First-principles data

* barium copper germanide (BaCuGe₃) (space group No. 107): rev-vdW-DF2 density of states within about 0.2 eV of the Fermi level 0.260 states/eV per atom, shear modulus (Hill average) 29.04 GPa, Young's modulus (Hill average) 74.35 GPa, elastic constant C11 81.79 GPa, elastic constant C12 55.53 GPa, elastic constant C13 34.42 GPa